Calculated properties

Crystal  Space group  Case  Functional  Remark  Result
rhombohedral C4Cl3CoO4Si  R3, no. 146  -  HSE06+D3  -  volume per atom 20.0 Å3/atom
LiCd2AlSe4  I-4  -  hybrid DFT (HSE06)  -  electron band mass 0.19 m0
cubic AlCu2Nb  Fm-3m, no. 225  -  hybrid DFT (HSE06)  -  formation energy per atom -0.05 eV atom⁻¹
Ge2SnSe2Te2  C2/m  -  mBEEF  -  DOS near EF (about ±0.2 eV) 0.344 states/eV per atom
tetragonal AuMgCaSi2  I-4m2, no. 119  -  MACE-MPA-0 (machine-learned potential)  -  volume per atom 19.4 Å3/atom
monoclinic C10H4Br2N4S4  P2_1/c, no. 14  under 1 GPa pressure  rVV10  -  frequency of the lowest Γ-point optical mode (negative values denote imaginary frequencies) 34.58 cm-1
monoclinic C10H2I2O2S2  P2_1/c, no. 14  under 6 GPa pressure  r²SCAN+D3(BJ)  -  directionally averaged hole effective mass (harmonic mean) 2.401 m0
Ge2SeTe  -  two-dimensional (2D) nanosheet, +3% uniaxial strain along the shortest lattice vector, other dimensions fixed  DFT (PBEsol)  doubtful  directionally averaged hole effective mass (harmonic mean) 0.201 m0
orthorhombic SnCoLa2  Pnma, no. 62  -  DFT (r2SCAN)  doubtful: it includes the strain energy of another functional's geometry  formation energy per atom -0.51 eV atom⁻¹
cubic CoFeTaTi  F-43m, no. 216  -  BLYP  -  DOS near EF (about ±0.2 eV) 0.853 states/eV per atom; mean Fermi velocity ⟨vF⟩ 3.131 10⁵ m/s; spin polarisation of the electronic states near the Fermi level 45.92 %; largest atomic spin magnetic moment 0.981 μB
SrCdO2  P4/mmm  -  hybrid DFT (HSE06)  -  theoretical energy band gap 1.27 eV
orthorhombic FeSnH  Pmma, no. 51  -  DFT (r2SCAN)  doubtful  formation energy per atom 0.46 eV atom⁻¹
tetragonal CrWV6  P4/mmm, no. 123  -  SevenNet-l3i5 (machine-learned potential)  -  frequency of the lowest Γ-point optical mode (negative values denote imaginary frequencies) 70.94 cm-1
trigonal In3CuAg4  P3m1, no. 156  -  PET-OMat-S (machine-learned potential)  -  modulus of rigidity (Hill average) 15.01 GPa; VRH Young's modulus 41.73 GPa; elastic constant C11 72.37 GPa; elastic constant C12 60.94 GPa; elastic constant C13 44.74 GPa; elastic constant C33 133.8 GPa
trigonal OsBaGeO6  P-31m, no. 162  -  DFT (PBEsol)  -  volume per atom 14.7 Å3/atom
tetragonal Ag6Ni  I4/mmm, no. 139  -  DFT (r2SCAN)  -  calculated density 10.31 g/cm3